{"compound": "In₂MnNiO₆ (010) surface", "space_group": "P2₁/c, #14", "system": "d_slab = 8.0 Å", "method": "PBEsol+U", "electron affinity [eV]": 5.2}
{"compound": "KScSe₂", "system": "film, in (112̄0) orientation,, film thickness ~14 Å, plane indexed on the ordered lattice, Cs replacing the outermost K atoms", "method": "PBEsol", "electron affinity [eV]": 2.2}
{"compound": "ordered Sc₀.₆Ga₀.₄N (010) surface", "space_group": "Immm, #71", "system": "d_slab = 8.9 Å", "method": "LDA", "electron affinity [eV]": 3.7}
{"compound": "α-TeVO₄ (001) surface", "system": "d_slab = 18.1 Å", "method": "optPBE-vdW", "electron affinity [eV]": 4.5}
{"compound": "scheelite-type gadolinium vanadate (001) surface", "system": "d_slab = 8.5 Å", "method": "r²SCAN", "electron affinity [eV]": 4.3}
{"compound": "PbRuTeO6", "space_group": "P312", "system": "(11-20) surface, 5.3 Å film", "method": "HSE06", "electron affinity [eV]": 5.0}
{"compound": "Mg2C3", "space_group": "Pnnm", "system": "(001) surface, 7.4 Å film", "method": "AM05", "electron affinity [eV]": 2.2}
{"compound": "ordered Ga₀.₂Al₀.₈P₀.₂As₀.₈ (010) surface", "space_group": "Cm, #8", "system": "d_slab = 6.0 Å", "method": "HISS", "electron affinity [eV]": 4.9}
{"compound": "Ag₂ZnSiO₄ (100) surface", "space_group": "I4̄, #82", "system": "d_slab = 12.4 Å", "method": "MS0", "electron affinity [eV]": 5.4}
{"compound": "SrCa₂Te₃ (010) surface", "space_group": "Immm, #71", "system": "d_slab = 9.6 Å", "method": "PBEsol", "electron affinity [eV]": 2.9}
{"compound": "MgZn₂Se₃ (100) surface", "space_group": "I4̄m2, #119", "system": "d_slab = 10.1 Å", "method": "HSE03", "electron affinity [eV]": 3.5}
{"compound": "cesium hexafluoroaurate (112̄0) surface", "space_group": "R3̄, #148", "system": "d_slab = 8.0 Å", "method": "HSE06", "electron affinity [eV]": 5.7}
{"compound": "Cd2P3I", "space_group": "C2/c", "system": "(010) surface, 4.6 Å film", "method": "PBEsol", "electron affinity [eV]": 4.1}
{"compound": "CaPb₂Te₃ (010) surface", "space_group": "Immm, #71", "system": "d_slab = 12.8 Å", "method": "vdW-DF3-opt1", "electron affinity [eV]": 3.4}
{"compound": "CsBC₂F₈ (010) surface", "space_group": "P2₁/m, #11", "system": "d_slab = 11.3 Å", "method": "HSE06", "electron affinity [eV]": 0.9}
{"compound": "CdSbO2F", "space_group": "P21/m", "system": "sheet, 2 layers", "method": "rVV10", "electron affinity [eV]": 4.4}